Sr2Cu0.5Pd0.5O3 [Immm], random alloy
functional: DFT (r2SCAN)
average magnitude of the local Cu spin moment (atomic spheres): 0.49 μB

Ni<sub>x</sub>Mg<sub>1−x</sub>Ta<sub>2</sub>O<sub>6</sub> (x = 0.333) [P4<sub>2</sub>/mnm, #136], disordered solid solution
functional: r²SCAN+U
average magnitude of the local Ni spin moment (atomic spheres): 1.71 μB

Mo<sub>x</sub>Pt<sub>1−x</sub>S<sub>2</sub> (x = 0.95) [R3m, #160], disordered solid solution
functional: r²SCAN+rVV10
average magnitude of the local Mo spin moment (atomic spheres): 0.06 μB

GdTi<sub>x</sub>Mn<sub>1−x</sub>O<sub>3</sub> (x = 0.25) [Pnma, #62], disordered solid solution
functional: r²SCAN+U
average magnitude of the local Gd spin moment (atomic spheres): 6.85 μB
average magnitude of the local Mn spin moment (atomic spheres): 3.64 μB
average magnitude of the local Ti spin moment (atomic spheres): 0.06 μB

La2MgRh0.25Ti0.75O6 [P21/c], random alloy
functional: DFT (r2SCAN)
average magnitude of the local Rh spin moment (atomic spheres): 0.53 μB

Co<sub>x</sub>Zn<sub>1−x</sub>Pt (x = 0.75) [P4/mmm, #123], disordered solid solution
functional: DFT (r2SCAN)
average magnitude of the local Co spin moment (atomic spheres): 2.21 μB
average magnitude of the local Pt spin moment (atomic spheres): 0.29 μB

Ni0.375Mg0.625WO4 [P2/c], random alloy
functional: r²SCAN+U
average magnitude of the local Ni spin moment (atomic spheres): 1.71 μB

Ca<sub>x</sub>La<sub>1−x</sub>VO<sub>3</sub> (x = 0.5) [Pnma, #62], disordered solid solution
functional: r²SCAN+U
average magnitude of the local V spin moment (atomic spheres): 1.12 μB

(Sc<sub>x</sub>Gd<sub>1−x</sub>)<sub>2</sub>O<sub>3</sub> (x = 0.625) [Ia-3, #206], disordered solid solution
functional: DFT (r2SCAN)
average magnitude of the local Gd spin moment (atomic spheres): 6.82 μB

Y<sub>3</sub>Zr<sub>3</sub>FeSb<sub>2</sub> [P-62m, #189], disordered solid solution
functional: r²SCAN+rVV10
remark: The cell didn't keep the structure that is given, since the atoms of one kind of site moved 0.24 Å together, so its values are those of a distorted form
average magnitude of the local Y spin moment (atomic spheres): 0.10 μB
average magnitude of the local Zr spin moment (atomic spheres): 0.16 μB
average magnitude of the local Fe spin moment (atomic spheres): 2.22 μB

GdTi<sub>x</sub>Ga<sub>1−x</sub>O<sub>3</sub> (x = 0.125) [Pnma, #62], disordered solid solution
functional: r²SCAN+U
average magnitude of the local Gd spin moment (atomic spheres): 6.86 μB
average magnitude of the local Ti spin moment (atomic spheres): 0.65 μB

Gd<sub>x</sub>Y<sub>1−x</sub>TaO<sub>4</sub> (x = 0.5) [C2/c, #15], disordered solid solution
functional: DFT (r2SCAN)
average magnitude of the local Gd spin moment (atomic spheres): 6.87 μB